Computed values

Crystal & Space group & Case & Method & Remark & Result \\
\hline
intermetallic YScInAl & P4mm & gallium incorporated on the indium sublattice, 1 in 8 & r²SCAN & - & a-axis length 3.556 Å; cell length c 7.149 Å; avg. dopant–NN distance (14 neighbors) 3.289 Å; relative change in mean atomic volume -0.942 % \\
Ni2Zn2Ge & P-3m1 & (10-10) surface, 10.2 Å film & r²SCAN & - & surface energy 1.7 J m⁻² \\
intermetallic TiMo$_2$ & - & thin film exposing the (110) face, about 11 Å thick & SOGGA & - & electronic DOS in a window of about ±0.2 eV centered on the Fermi energy 0.934 states/eV per atom \\
scandium phosphide (Sc$_7$P$_3$) & P6$_3$mc & neutral phosphorus-site vacancy, 40-atom cell, Sc-rich & PBEsol & - & formation enthalpy 0.7 eV \\
MnBiSe2Br & Pnma & (001) surface, 12.7 Å film & HSEsol & not the ground state & valence band maximum below the vacuum level 5.1 eV \\
intermetallic AgSn & I4/m & - & LDA & - & calculated band gap 0.0 eV \\
Sc$_2$TeSe(11-20) surface & R-3m & 13.8 Å film & PBEsol & - & surface energy 0.9 J m⁻² \\
hafnium titanium antimonide (HfTi$_2$Sb) & Cmcm & - & PET-MAD-S 1.6 (machine-learned potential) & - & lowest q = 0 optical phonon frequency ν$_{opt}$ (minus sign if imaginary) 54.64 cm-1 \\